First-principles data

- 2H-molybdenum disulphide, ruthenium incorporated on the molybdenum sublattice (Ru_Mo): hybrid DFT (HSE06) nearest-neighbour Ru–S distance, charge state -1 2.31 Å, off-centre displacement of the Ru atom at charge -1 0.29 Å